First-principles data

Q: What does HSE06 on r2SCAN geometries give for a Zn atom (bonded to 4 O at 1.91 to 2.07 Å) in amorphous mixed oxide of indium, gallium and zinc in the atomic proportions 1:1:4 (defect-free, melt-quenched sample 4) (remark: such values missed their lab check; a learned potential made the glass)?
A: The ⁶⁷Zn C_Q is 24.7 MHz.

Task: estimate the LAK on r2SCAN geometries result for a Zn atom (bonded to 4 O; 2.91 Å from the defect) at interstitial H (charge -1; as a hydroxyl; nearest metals Zn at 2.4 Å, In at 2.7 Å, In at 2.8 Å, Zn at 2.9 Å and In at 2.9 Å) in amorphous InGaZnO4 of low density (4.75 g/cm³) (remark: such values missed their lab check; a learned potential made the glass; metals trap two of the electrons, and in HSE06 such forms are almost never as stable as charge +1; includes a lasting rearrangement of the glass; the sign means little, as η is near 1).
Answer: ⁶⁷Zn C_Q 32.0 MHz